{"compound": "two-atom system of uncharged Pd and Pt in free space", "system": "collision: head-on, energy: CM frame, electronic state: lowest found", "method": "scalar-relativistic ωB97M-V", "remark": "not checked against measurements", "r_min(E = 300 eV) [Å]": 0.974, "r_min(E = 1000 eV) [Å]": 0.740, "r_min(E = 3000 eV) [Å]": 0.545}
{"compound": "amorphous SiO2 with 4.1×10¹⁴ OH/cm²", "system": "reaction [C7H17NO2Si]H* + Ru(EtCp)2 → [C7H17NO2Si]Ru(EtCp)* + EtCpH (Ru(EtCp)2 = bis(ethylcyclopentadienyl)ruthenium) at a full inhibitor layer of (3-aminopropyl)triethoxysilane (bound by APTES + H* → SiC7H18NO2* + C2H6O; 1.4 per nm²), 1.45 nm² surface unit cell", "method": "HSE06-D3(BJ)//r2SCAN+rVV10", "remark": "not checked against measurements; one patch of a glass that a learned potential made; the separated products may be too high; the slab has a lower form", "reaction energy between isolated reactants and isolated products [eV]": 2.60}